Cu2MnSiSe4 in I-42m, on the lattice of Cu2CdSiSe4; GGA-PBEsol; total magnetic moment per atom 0.62 μ_B/atom